DFT results

rev-vdW-DF2 gives the Rh(CO)$_2$* fragmentation step giving Rh(CO)* + CO* on an Rh(100) slab (remark: an earlier saddle may be higher) a Rh-O distance in the transition state (breaking bond) of 3.03 Å, a magnitude of the transition state's imaginary frequency (rigid slab) of 49 cm-1, a net Bader charge on the adsorbate in the transition state of -0.51 e and a zero-point correction to the forward barrier of -0.03 eV.